DFT results

Compound & Symmetry & Method & Remark & Enthalpy of formation [eV/atom] & lab value \\
\hline
Na2Nb2O3Se3 & R3 & r2SCAN+D3(BJ) & doubtful: it includes the strain energy of another functional's geometry & -1.6 & - \\
Ag2InVO5 & P4mm & GGA-PBEsol & doubtful: it includes the strain energy of another functional's geometry & -1.0 & - \\
2H-silicon carbide & - & GGA-PBEsol & - & -0.3 & SiC (phase not stated): formation enthalpy = -65.3 kJ/mol (298 K) \\
Mn3O4 (manganese(II,III) oxide) & F-43m & DFT-LDA & doubtful: it includes the strain energy of another functional's geometry & -1.7 & Mn3O4 (I41/amd): formation enthalpy = -1387 kJ/mol (298 K) \\
LiIr2Sn & Fm-3m & optB88-vdW & - & -0.3 & - \\
InGaSbAs & P3m1 & GGA-PBEsol & - & -0.1 & - \\
2H-CuInO2 & P63/mmc & SevenNet-0 (machine-learned potential) & - & -1.2 & - \\
BaSr2Ti3O9 & P4/mmm & GGA-PBE & - & -3.1 & - \\
MoNbN2 & P3m1 & GGA-PBE & doubtful: it includes the strain energy of another functional's geometry & -0.5 & - \\
BiAlO3 & R3 & GGA-PBEsol & - & -2.0 & - \\
SrAl2SnO6 & R32 & GGA-PBE & - & -2.4 & - \\
K6InAuS4 & R-3 & PET-OMat-S (machine-learned potential) & - & -0.8 & - \\
In2AlSb2As & P3m1 & GGA-PBEsol & - & -0.1 & - \\
Rb2Ca2AsSb & P4mm & DFT-LDA & - & -0.9 & - \\
ordered In0.5Al1.5O3 & R3 & revPBE & doubtful: it includes the strain energy of another functional's geometry & -2.5 & - \\
Ru2Co2PtSi10 & R3m & SCAN & doubtful: it includes the strain energy of another functional's geometry & -0.4 & - \\
Ta2Be & I4/mcm & PET-OMat-S (machine-learned potential) & - & -0.2 & - \\
Al2O2Se & I4/mmm & r2SCAN+rVV10 & - & -2.1 & - \\
Ge3C & P3m1 & GGA-PBE & - & 0.6 & - \\
ReSTe & P63mc & PBE+D3(BJ) & - & -0.1 & - \\
Cd5ZnS5Se & P31m & PBEsol+D3(BJ) & doubtful: it includes the strain energy of another functional's geometry & -0.6 & - \\
MgCdZnO3 & Cm & GGA-PBEsol & - & -1.7 & - \\
YSi2NbO8 & I-4m2 & MACE-MPA-0 (machine-learned potential) & - & -3.0 & - \\
Al8N5P3 & P3m1 & r2SCAN+D3(BJ) & - & -0.5 & - \\